DFT results

amorphous InGaZnO4 (cooled at 3 K/ps), H atom (neighbours Ga at 1.72 Å (which has 5 O), Zn at 1.78 Å (4 O); nearest O at 2.40 and 2.54 Å) at interstitial H (charge -1; as H on metal; nearest metals Ga at 1.7 Å, Zn at 1.8 Å, Ga at 2.5 Å, In at 2.9 Å and In at 3.2 Å) | LAK on r²SCAN geometries (remark: such values missed their lab check, which had only other elements; a learned potential made the glass; usually not the lowest form at this charge) | quadrupole coupling C_Q of ²H: 0.072 MHz | field-gradient asymmetry η: 0.11